Computed values

We ran rigid-ion Morse (force field) on normal spinel Mg2SnO4 (space group Fd-3m) and found that its atomic volume is 11.6 Å³ per atom. We ran EAM (force field) on tetragonal intermetallic W7Mo (space group P-4m2) ([001] axis strained uniaxially by +0.8%) and found that its strain energy is 1.439 meV/atom and its σ_uniaxial (tensile > 0) is 3.459 GPa. When Sc5InN6 (space group C2/m) (+0.5% biaxial strain in the (001) plane) is calculated with SevenNet-l3i5 (machine-learned potential), the strain energy is 0.677 meV/atom and the mean in-plane stress σ∥ (positive = tensile) is 1.819 GPa. When monoclinic GaAlB2N4 (space group Cm) (+2.4% equibiaxial strain in (001)) is calculated with DFT (PBEsol), the electron effective mass m* is 0.57 m_e.